Within r²SCAN, β-Pd3Mg (remark: not checked against measurements) is found to have a ρλ at constant λ of 8.25 ×10⁻¹⁶ Ω m².